Calculated properties

| Compound | Symmetry | Case | Theory | Result |
|---|---|---|---|---|
| AgSbSe | P21/c | (011) slab | r²SCAN+rVV10 | γ_surf 0.33 J/m2 |
| MoCrF7 | C2/c | - | r²SCAN+U+rVV10 | maximum local magnetic moment 2.38 Bohr magnetons; Js 0.00 T; energy change from FM to the most stable non-FM ordering -9 meV per magnetic atom |
| MnNb3C | P4/nmm | - | DFT-r2SCAN | formation energy from the elements -0.20 eV per atom |
| InCu5Se4 | Pmc21 | - | r²SCAN+rVV10 | calculated band gap Eg 0.00 eV |
| Cu2Ge2Te3 | P-1 | - | r²SCAN+rVV10 | magnetization M 0.00 μB per atom |
| MoV2O8 | P21/m | - | r²SCAN+rVV10 | magnetization M 0.00 μB per atom |
| CoPd2O2 | P-3m1 | - | DFT-r2SCAN | volume 11.4 Å^3/atom |
| BaYO(BO3) | C2/m | - | DFT-r2SCAN | volume 13.9 Å^3/atom |
| Fe3Ni2Li3O8 | P4332 | - | r²SCAN+U | magnetization M 0.94 μB per atom |
| NbSeO4 | P1 | - | r²SCAN+rVV10 | formation energy from the elements -1.94 eV per atom |
| Pd6CoTe | Fm-3m | - | DFT-r2SCAN | bulk elastic modulus 160 GPa |
| Nb5Fe3 | R-3m | - | DFT-r2SCAN | maximum local magnetic moment 2.48 Bohr magnetons; Js 0.00 T; magnitude of the spin polarisation of the Fermi-level density of states 0.00 %; energy change from FM to the most stable non-FM ordering -49.2 meV per magnetic atom |